DFT results

CoNi4Cu (101) surface (space group P4/mmm), 9.6 Å slab by DFT-PBEsol => work function Φ 4.7 eV